| Compound | Space group | System | Theory | Result |
|---|---|---|---|---|
| ordered ZrSe₀.₂₅S₀.₇₅ | P6̄m2 | - | r2SCAN meta-GGA | formation energy per atom -1.78 eV per atom |
| Cu2Ta4O11 | P21/c | - | r2SCAN+U | formation energy per atom -2.71 eV per atom |
| Ca6Sn2NH | Fm-3m | - | HSE06 hybrid DFT | calculated energy band gap 0.99 eV |
| MgNiMnF₆ (100) surface | P4̄2₁m | - | r2SCAN+U | surface energy 0.77 J m⁻² |
| NiTa2O6 | P321 | - | r2SCAN+U | volumetric mass density 8.55 g/cm³; ΔE vs. competing phases 24 meV atom⁻¹ |
| BaCaMgTe₃ | Cmcm | - | r2SCAN with the gap of HSE06, with independent particles | k (film, λ = 532 nm) 0.00; film refractive index at 532 nm 2.66 |
| ZnSc₂S₄ | Fd3̄m | temperature: 300 | HSE06 hybrid DFT | lattice thermal conductivity along the most conductive direction at 300 K from the Boltzmann transport equation with HSE06 9.04 W/m·K; HSE06-BTE average κ_lat at 300 K with no isotope scattering 9.13 W/m·K; 4ph share of the total scattering rate of heat-carrying phonons at 300 K (HSE06 phonon BTE) 5.6 %; cutoff MFP giving half of the total lattice thermal conductivity at 300 K by the BTE with the HSE06 hybrid functional 137.0 nm; κ_lat (a axis, 300 K, HSE06 BTE) 9.04 W/m·K; bb component of the lattice thermal conductivity tensor at 300 K (BTE with HSE06 force constants) 9.04 W/m·K |
| Sr15LaBi12Br4 | Im-3m | - | r2SCAN meta-GGA | r2SCAN resistivity of a square wire of width 8 nm at 300 K 129.4 uOhm cm |
| CuPd₃O₄ | Cmmm | - | r2SCAN+U | compression modulus 176 GPa |
| CsCu₃O₂ | P3̄m1 | - | r2SCAN+U | modulus of rigidity (G) 10 GPa; Young's modulus E 27 GPa |
| K2Pb3ThF12 | P-6 | - | r2SCAN meta-GGA | volume per atom 15.7 Å³ per atom |
| Sr₂LaGaV₂O₉ | C2 | - | r2SCANh | calculated direct gap Eg^dir 1.46 eV; volumetric mass density 6.06 g/cm³; ΔE vs. competing phases 32 meV atom⁻¹ |